wurtzite GaN (P63mc), Pt on Ga's site, charge -1, spin 1, about C3v symmetry, nucleus: Pt with 4 N at 2.09 to 2.18 Å, part of the defect and with the most spin
functional: r²SCAN on HSE06 geometries
remark: transition-metal guests' couplings missed their lab check; much of the isotropic part may be the PAW potential's error; the orbital term is left out, and may be large; in a test radical the isotropic part was over 25% off the all-electron value
isotropic ¹⁹⁵Pt hyperfine coupling a: -219 MHz